Simulation summary

When wurtzite AlN with Zr on 6.25% of the cation sites and compensating vacancies on 2.08% of the cation sites ((0001) film at +1% biaxial strain, one quasi-random Al44Zr3N48 cell) is calculated with LDA (remark: not checked against measurements), the lattice constant a is 3.165 Å and the lattice constant c is 4.881 Å. We ran ωB97X-D3(BJ) on gaseous VS (name: vanadium monosulfide) and found that its zero-point energy is 0.036 eV and its harmonic wavenumber is 578 cm-1.